{"compound": "Ca2CdI6", "space_group": "C2/m", "method": "SevenNet-l3i5+D3(BJ) (machine-learned potential)", "Hill shear modulus [GPa]": 6.40, "E_Hill [GPa]": 16.69, "ν (Hill average)": 0.304}
{"compound": "SrCuInSe3", "space_group": "P21/m", "method": "PET-OMAD-S+D3(BJ) (machine-learned potential)", "Hill shear modulus [GPa]": 27.02, "E_Hill [GPa]": 68.91, "ν (Hill average)": 0.275, "vL (polycrystal) [km/s]": 3.771, "polycrystalline shear wave velocity [km/s]": 2.099, "Debye temperature derived from elastic moduli [K]": 245.8}
{"compound": "Tl2SrPbBr6", "space_group": "R3", "method": "PBEsol", "Hill shear modulus [GPa]": 4.55, "E_Hill [GPa]": 12.70, "maximum phonon frequency at Γ (simulation cell) [cm^-1]": 144.1, "alloy formation enthalpy from the R3c parent compounds TlPbBr3 and TlSrBr3 [meV/atom]": 4.537, "ν (Hill average)": 0.396, "vL (polycrystal) [km/s]": 2.245}
{"compound": "Zr3Ti3AgIn", "space_group": "R3", "method": "SevenNet-l3i5 (machine-learned potential)", "Hill shear modulus [GPa]": 24.33, "E_Hill [GPa]": 67.40, "maximum phonon frequency at Γ (simulation cell) [cm^-1]": 176.0, "alloy formation enthalpy from the Pm-3 parent compounds Zr6AgIn and Ti6AgIn [meV/atom]": 18.07, "ν (Hill average)": 0.385, "vL (polycrystal) [km/s]": 4.421}
{"compound": "Ca2La2Ir3RuSn4", "space_group": "Fmm2", "method": "PET-MAD-S 1.6 (machine-learned potential)", "Hill shear modulus [GPa]": 32.32, "E_Hill [GPa]": 82.55, "maximum phonon frequency at Γ (simulation cell) [cm^-1]": 199.0, "alloy formation enthalpy from the P4mm parent compounds CaLaRu2Sn2 and CaLaIr2Sn2 [meV/atom]": -9.822, "ν (Hill average)": 0.277, "vL (polycrystal) [km/s]": 3.479}
{"compound": "BaSr2Sb2", "space_group": "P-3m1", "method": "PET-OMAD-S (machine-learned potential)", "Hill shear modulus [GPa]": 13.40, "E_Hill [GPa]": 34.61, "elastic tensor component C11 [GPa]": 56.40, "elastic tensor component C12 [GPa]": 22.93, "elastic tensor component C13 [GPa]": 23.57, "elastic tensor component C33 [GPa]": 24.36}
{"compound": "Ru3RhSn8", "space_group": "P422", "method": "SevenNet-0 (machine-learned potential)", "Hill shear modulus [GPa]": 23.50, "E_Hill [GPa]": 65.66, "maximum phonon frequency at Γ (simulation cell) [cm^-1]": 202.1, "alloy formation enthalpy from the I4/mcm parent compounds RuSn2 and RhSn2 [meV/atom]": -0.635, "ν (Hill average)": 0.397, "vL (polycrystal) [km/s]": 3.852}
{"compound": "Ca3Mg3In2", "space_group": "P-62m", "method": "PBEsol", "Hill shear modulus [GPa]": 13.91, "E_Hill [GPa]": 36.51, "elastic tensor component C11 [GPa]": 50.33, "elastic tensor component C12 [GPa]": 24.02, "elastic tensor component C13 [GPa]": 28.18, "elastic tensor component C33 [GPa]": 34.71}
{"compound": "CdGePBi", "space_group": "I212121", "method": "PBEsol", "Hill shear modulus [GPa]": 19.29, "E_Hill [GPa]": 51.26, "ν (Hill average)": 0.329, "vL (polycrystal) [km/s]": 3.424, "polycrystalline shear wave velocity [km/s]": 1.728, "Debye temperature derived from elastic moduli [K]": 191.5}
{"compound": "Nb2TaC3", "space_group": "Immm", "method": "PET-MAD-S 1.6 (machine-learned potential)", "Hill shear modulus [GPa]": 123.8, "E_Hill [GPa]": 314.9, "ν (Hill average)": 0.272, "vL (polycrystal) [km/s]": 6.321, "polycrystalline shear wave velocity [km/s]": 3.538, "Debye temperature derived from elastic moduli [K]": 522.9}
{"compound": "PtAg8", "space_group": "I4/mmm", "method": "MACE-MPA-0 (machine-learned potential)", "Hill shear modulus [GPa]": 30.98, "E_Hill [GPa]": 83.78, "elastic tensor component C11 [GPa]": 149.6, "elastic tensor component C12 [GPa]": 53.32, "elastic tensor component C13 [GPa]": 81.68, "elastic tensor component C33 [GPa]": 118.5}
{"compound": "Hf4PtCo", "space_group": "P4/mmm", "method": "MACE-MPA-0 (machine-learned potential)", "Hill shear modulus [GPa]": 53.07, "E_Hill [GPa]": 141.1, "elastic tensor component C11 [GPa]": 207.9, "elastic tensor component C12 [GPa]": 82.49, "elastic tensor component C13 [GPa]": 117.8, "elastic tensor component C33 [GPa]": 193.2}
{"compound": "Cu2SiTe3", "space_group": "Cmc21", "method": "PBEsol", "Hill shear modulus [GPa]": 27.21, "E_Hill [GPa]": 71.10, "ν (Hill average)": 0.307, "vL (polycrystal) [km/s]": 4.076, "polycrystalline shear wave velocity [km/s]": 2.153}
{"compound": "Hf3In", "space_group": "Pm-3n", "method": "PET-OMAD-S (machine-learned potential)", "Hill shear modulus [GPa]": 38.44, "E_Hill [GPa]": 102.8, "elastic tensor component C11 [GPa]": 196.4, "elastic tensor component C12 [GPa]": 58.85, "elastic tensor component C44 [GPa]": 25.51, "ν (Hill average)": 0.336}
{"compound": "GaAl3N3P", "space_group": "Amm2", "method": "vdW-DF3-opt2", "Hill shear modulus [GPa]": 83.51, "E_Hill [GPa]": 210.1, "ν (Hill average)": 0.258, "Vickers hardness predicted by an empirical model [GPa]": 12.61, "vL (polycrystal) [km/s]": 8.452, "polycrystalline shear wave velocity [km/s]": 4.826}
{"compound": "Sr4AsP", "space_group": "Cmcm", "method": "PET-OMAD-S (machine-learned potential)", "Hill shear modulus [GPa]": 24.62, "E_Hill [GPa]": 58.71, "ν (Hill average)": 0.192, "vL (polycrystal) [km/s]": 3.965, "polycrystalline shear wave velocity [km/s]": 2.447, "Debye temperature derived from elastic moduli [K]": 256.6}
{"compound": "Mg2SnSiO6", "space_group": "C2/m", "method": "rigid-ion Morse (force field)", "Hill shear modulus [GPa]": 48.82, "E_Hill [GPa]": 133.6, "maximum phonon frequency at Γ (simulation cell) [cm^-1]": 847.5, "ν (Hill average)": 0.368, "vL (polycrystal) [km/s]": 6.910, "polycrystalline shear wave velocity [km/s]": 3.154}
{"compound": "MgHgS2", "space_group": "P3m1", "method": "PET-OMAD-S (machine-learned potential)", "Hill shear modulus [GPa]": 14.56, "E_Hill [GPa]": 40.25, "ΔE (vs. P-4m2 phase) [meV/atom]": -0.29, "ν (Hill average)": 0.383, "vL (polycrystal) [km/s]": 3.901, "polycrystalline shear wave velocity [km/s]": 1.702}
{"compound": "alpha-NaFeO2-type SrHfN2", "space_group": "R-3m", "method": "PET-OMAD-S (machine-learned potential)", "Hill shear modulus [GPa]": 120.0, "E_Hill [GPa]": 289.1, "elastic tensor component C11 [GPa]": 328.0, "elastic tensor component C12 [GPa]": 86.58, "elastic tensor component C13 [GPa]": 72.40, "elastic tensor component C33 [GPa]": 350.8}
{"compound": "NbTaW2Si2", "space_group": "Fmm2", "method": "MACE-MPA-0 (machine-learned potential)", "Hill shear modulus [GPa]": 110.3, "E_Hill [GPa]": 290.7, "ν (Hill average)": 0.317, "vL (polycrystal) [km/s]": 5.668, "polycrystalline shear wave velocity [km/s]": 2.932, "Debye temperature derived from elastic moduli [K]": 395.8}
{"compound": "Mg2AuAg", "space_group": "I-4m2", "method": "PET-OMAD-S (machine-learned potential)", "Hill shear modulus [GPa]": 34.06, "E_Hill [GPa]": 89.28, "ΔE (vs. Fm-3m phase) [meV/atom]": 49.28, "ν (Hill average)": 0.311}
{"compound": "Ti5Ru4Al", "space_group": "P4/mmm", "method": "MACE-MPA-0 (machine-learned potential)", "Hill shear modulus [GPa]": 76.98, "E_Hill [GPa]": 202.6, "elastic tensor component C11 [GPa]": 325.0, "elastic tensor component C12 [GPa]": 123.0, "elastic tensor component C13 [GPa]": 139.7, "elastic tensor component C33 [GPa]": 221.2}
{"compound": "BaSrLuAsO6", "space_group": "F-43m", "method": "BLYP", "Hill shear modulus [GPa]": 76.36, "E_Hill [GPa]": 192.0, "maximum phonon frequency at Γ (simulation cell) [cm^-1]": 693.0, "ν (Hill average)": 0.257, "vL (polycrystal) [km/s]": 5.855, "polycrystalline shear wave velocity [km/s]": 3.348}
{"compound": "Li2ZnGeTe4", "space_group": "I-42m", "method": "MACE-MPA-0 (machine-learned potential)", "Hill shear modulus [GPa]": 10.29, "E_Hill [GPa]": 27.41, "elastic tensor component C11 [GPa]": 34.91, "elastic tensor component C12 [GPa]": 23.18, "elastic tensor component C13 [GPa]": 22.25, "elastic tensor component C33 [GPa]": 38.61}